Computed values

C₄H₉N₇ (P2₁/m); r2SCAN+rVV10; electron effective mass: 2.00 m_0
Zn₄HgCd₃Se₈ (R3m), at 1.5 gigapascals; r2SCAN; calculated energy gap: 0.7 eV
V₃Ca₂O₈ (C2/m), (001) biaxial strain, ε = +1.5%; HSE06; average volume per atom: 12 Å³/atom
NbInP₂O₈ (C2/m), at 6 gigapascals; HSE06; average volume per atom: 14 Å³/atom
Ag₈TaZr (Cmmm); RPA@r2SCAN; ΔHf: 0.1 eV atom⁻¹
Cs2KYBr6 (P4/mmm), P4/mmm order with 33% unlike pairs; PBEsol; average volume per atom: 40 Å³/atom
Mo₁₀Si₆C (P-31m); PET-OMat-S (machine-learned potential); G_Hill: 108.9 GPa; E_VRH: 282.5 GPa; stiffness matrix element C11: 396.5 GPa; stiffness matrix element C12: 173.7 GPa; stiffness matrix element C13: 141.1 GPa; stiffness matrix element C33: 387.3 GPa
InAlGa₄N₆ (R3), (11-20) biaxial strain, ε = +2%; r2SCAN; calculated energy gap: 1.9 eV